Compound; Symmetry; Case; Method; Result
BaCuSi(100) surface; No. 129; 4.2 Å thick; rev-vdW-DF2; work function Φ 3.59 eV
Mo₄Ta₃; -; (001)-oriented slab, film thickness ~11 Å, {100}-oriented with respect to the parent cubic axes; DFT-LDA; average DOS within approximately ±0.2 eV of the Fermi level 1.542 states/eV per atom
SrOs2O6; P-31m; -; r2SCAN+D3(BJ); ΔH_f -1.60 eV/atom
4H-tin(IV) sulfide; -; Cr_{Sn}, site fraction 1/8; r2SCAN+rVV10; substitution energy E_sub -0.11 eV
CsCuZnSe2; Cmme; S substituting for Se, 25% S; DD-PBE0+SOC; "calculated largest eigenvalue gap in the neighborhood of the Fermi level 3.415 eV; calculated energy gap between occupied and unoccupied states 3.415 eV"
HfMo₂N₄Nb; No. 156; W_{Nb}, site fraction 1/4; r²SCAN; average DOS within approximately ±0.4 eV of the Fermi level 0.474 states/eV per atom
RuV₂(0001) surface; No. 164; 13.3 Å thick; r²SCAN; "average distance from each atom to its closest neighbor 2.504 Å; slab thickness between the outermost nuclei 12.10 Å; shortest nearest-neighbor distance 2.439 Å"
HfZrAuAg; P4mm; (110) surface, 12.2 Å film; DFT-LDA; average DOS within approximately ±0.2 eV of the Fermi level 0.684 states/eV per atom